Simulation summary

| formula | case | method | remark | result |
|---|---|---|---|---|
| α-cristobalite SiO2(101) with 4.9 ≡Si-OH per nm² (one OH per surface Si bearing it) | etch step (*NH)(*O)2SiF + HF(g) → (*O)2SiF2···*NH2 (HF adding across the Si-N back bond; NH in place of one of the site's O neighbours), 1.63 nm² supercell | ωB97M-V//r2SCAN+rVV10 | r2SCAN+rVV10 missed its lab check on barriers | activation barrier relative to the adsorbed state 1.10 eV; energy of the transition state relative to the isolated reactants 0.68 eV; reverse reaction barrier 1.11 eV |
| (0001) surface of β-Si3N4 covered with NH2 (6.0 nm⁻²) and NH (6.0 nm⁻²) | reaction N-H* + SiH3(NiPr2) → N-SiH2(NiPr2)* + H2 (first ligand exchange), cell area 1.50 nm² | rev-vdW-DF2//r2SCAN+rVV10 | r2SCAN+rVV10 missed its lab check on barriers; a higher saddle may lie on the way | energy barrier relative to the adsorbed reactants 1.42 eV; ΔE‡ relative to separated reactants 0.94 eV; activation barrier for the reverse reaction, starting from the adsorbed products 1.92 eV; overall activation energy (maximum energy increase from any state to any later state, including desorption) 1.42 eV |
| hydrogenated a-Si containing 10 atomic percent hydrogen (represented by H12Si108) | reaction Si-Si + HF → Si-F + H-Si of one molecule with one Si-Si bond, one bond picked for low E_TS, r = 2.49 Å, attacked Si coordination: 4 Si, leaving Si coordination: 4 Si at 82°/111°/132° to the bond | r2SCAN+rVV10 | barely checked against measurements; a learned potential made the glass; other bonds change too; probably about 0.2 eV too low, to judge by coupled cluster on molecules; the highest of 2 saddles | activation energy E_a from the lowest-energy pre-reaction state at the bond 0.80 eV |
| 2×1-reconstructed Si(100) with both atoms of each dimer terminated by one H apiece | reaction Si-H* + Ge2H6 → Si-GeH3* + GeH4, surface cell area 1.18 nm² | optB88-vdW//r2SCAN+rVV10 | r2SCAN+rVV10 missed its lab check on barriers | activation energy from the adsorbed state 2.25 eV; apparent barrier (transition state vs. separated reactants) 1.79 eV |
| clean Ru(0001) surface | reaction C2H5O* → C2H4O + H* at a full inhibitor layer of ethanol (bound by EtOH → C2H5O* + ½ H2; 5.7 per nm²), surface cell area 1.57 nm² | RPBE//r2SCAN+rVV10 | r2SCAN+rVV10 missed its lab check on layers' densities and losses | ΔE‡ 0.68 eV; ΔE_rxn to the adsorbed products 0.16 eV; reaction energy including product desorption 0.04 eV; ΔE_des (gaseous product) -0.11 eV |
| Si0.5Ge0.5(001)-(2×1) with H background coverage around the reaction site, fully strained to Si (−2.0%) | reaction Si2H6(g) → SiH3* + SiH3* (dissociative adsorption) at the two atoms of one dimer (bare Si and bare Si), 2.36 nm² supercell | RPBE//r2SCAN+rVV10 | r2SCAN+rVV10 missed its lab check on barriers; a lower path may exist; one random arrangement of the alloy | activation barrier relative to the adsorbed state 0.65 eV; apparent activation energy (TS relative to the separated reactants) 0.81 eV; E_a,rev 2.60 eV; overall activation energy, largest rise from any state to a later one 0.81 eV |
| clean Mo(110) surface | reaction C5H13O2Si* + H2O → C5H14O2Si + OH* at a full inhibitor layer of trimethoxy(propyl)silane (bound by Si(nPr)(OMe)3 → SiC5H13O2* + CH2O* + ½ H2; 2.0 per nm²), surface cell area 1.54 nm² | rev-vdW-DF2//r2SCAN+rVV10 | r2SCAN+rVV10 missed its lab check on layers' densities and losses; the saddle may be that of another motion | activation energy from the adsorbed state 0.58 eV; apparent barrier (transition state vs. separated reactants) 0.13 eV; highest barrier measured from an on-path minimum 1.69 eV |
| clean Si(001)-2×1 with one Sb atom at the nearest top-layer site of the same type, not bonded to the site | reaction SiH4(g) → SiH3* + H* (dissociative adsorption) at the two atoms of one dimer (bare Si and bare Si), 2.36 nm² supercell | rev-vdW-DF2//r2SCAN+rVV10 | r2SCAN+rVV10 missed its lab check on barriers | activation barrier relative to the adsorbed state 0.30 eV; apparent activation energy (TS relative to the separated reactants) -0.02 eV; E_a,rev 2.07 eV; overall activation energy, largest rise from any state to a later one 0.30 eV |
| (0001)-oriented α-Al2O3 with a hydroxylated surface, 15.3 bridge-bonded OH per nm² | reaction O-H* + SiH3(NiPr2) → O-SiH3* + HNiPr2 (first ligand exchange), 1.37 nm² supercell | ωB97M-V//r2SCAN+rVV10 | r2SCAN+rVV10 missed its lab check on barriers | activation barrier relative to the adsorbed state 1.17 eV; apparent activation energy (TS relative to the separated reactants) 0.44 eV; E_a,rev (from adsorbed products) 1.74 eV; overall activation energy, largest rise from any state to a later one, with desorption included 1.17 eV |
| a-HfO2 (6.7 OH/nm²) | reaction O-H* + RuCpEt(CO)2 → O-Ru(C5H5)(CO)2* + C2H6 (RuCpEt(CO)2 = dicarbonyl(cyclopentadienyl)(ethyl)ruthenium), surface cell area 1.19 nm² | optB88-vdW//r2SCAN+rVV10 | r2SCAN+rVV10 missed its lab check on barriers; one patch of a glass that a learned potential made | activation energy from the adsorbed state 1.70 eV; apparent barrier (transition state vs. separated reactants) 0.55 eV |
| clean Rh(111) | reaction Co(C5H5)(CO)* → Co(C5H5)* + CO* (further dissociation; following CoCp(CO)2 → Co(C5H5)(CO)* + CO*; the grafted Co is bonded to three Rh of the surface), 0.99 nm² supercell | r2SCAN+rVV10 | not checked against measurements; r2SCAN+rVV10's magnetism here may be an artefact | E_act 0.26 eV; E_a,rev 0.29 eV |
| FSG (SiOF) with 7 at.% F (modeled as Si36F8O68) | reaction Si-F + HF → Si-F + HF of one molecule with one Si-F bond, at the bond with the most stable TS found | PBE0-D3(BJ) on r2SCAN+rVV10 geometries | barely checked against measurements; the glass is a bond-switching model; probably about 0.2 eV too low, to judge by coupled cluster on molecules | activation energy E_a from the lowest-energy pre-reaction state at the bond 1.50 eV |